Crystal, Symmetry, Method, Formation energy [eV per atom]
AgZn2InS4, I-4, r2SCAN+rVV10, -0.8
La2O2Cl, I4/mmm, r2SCAN+rVV10, -3.4
LiCa2Ir3, R-3m, r²SCAN, -0.4
chalcopyrite zinc tin nitride, I-42d, r²SCAN, -0.1